DFT results

1. KTiTe2 (Cm): r2SCAN+rVV10 atomic volume 29.7 Å³ per atom